1. Ca₂Ni₆Cu₃Ag (Imm2, No. 44): SOGGA average volume per atom 14 Å³/atom
2. Cr2Se2ClI (Pmm2), +2% biaxial strain in the (001) plane: rev-vdW-DF2 net magnetic moment μ 1.0 Bohr magnetons per atom